Formula; Space group; Case; Functional; Remark; Result
CdMgSe2; #123; -; WC; -; density of states within about 0.2 eV of the Fermi level 0.137 states/eV per atom
Ru2B3; #194; at 5 GPa; LDA; -; density of states within about 0.2 eV of the Fermi level 0.201 states/eV per atom
Au2PbBaAs2; #164; -; SCAN; -; density of states within about 0.2 eV of the Fermi level 0.159 states/eV per atom
Pd2Ge; P63/mmc; -; SCAN; -; density of states within about 0.2 eV of the Fermi level 0.488 states/eV per atom
NiCe; #63; -; HISS; -; "density of states within about 0.2 eV of the Fermi level 0.609 states/eV per atom; mean Fermi velocity 3.286 10⁵ m/s"
Ni5Fe2W; #139; -; optB88-vdW; -; "density of states within about 0.2 eV of the Fermi level 0.898 states/eV per atom; spin polarisation near the Fermi level -65.36 %; largest spin moment on one atom 2.177 μB"
Mo3WNb3; #42; -; PBEsol; -; density of states within about 0.2 eV of the Fermi level 0.603 states/eV per atom
SnAlAg4Sb2; #115; -; HSEsol; -; density of states within about 0.2 eV of the Fermi level 0.242 states/eV per atom
Au2Ag5; #139; -; rMS-RPBEl; -; density of states within about 0.2 eV of the Fermi level 0.286 states/eV per atom
In2CuPd6; #12; -; PBEsol; -; density of states within about 0.2 eV of the Fermi level 0.403 states/eV per atom
Pd6AuCr; #123; -; optB88-vdW; not the ground state; "density of states within about 0.2 eV of the Fermi level 1.396 states/eV per atom; spin polarisation near the Fermi level 37.88 %; largest spin moment on one atom 2.722 μB"
α-Pt3Nb; -; -; SCAN; -; density of states within about 0.2 eV of the Fermi level 0.580 states/eV per atom